DFT results

Task: estimate the LAK result for a sheet of 1T-HfS2 [P-3m1] (1 layer).
Answer: ionization potential 6.82 eV

Task: estimate the GGA-PBE result for a slab cut parallel to the (101̄0) plane of cadmium selenide (about 15 Å thick, with S for the outermost Se).
Answer: ionization potential 5.78 eV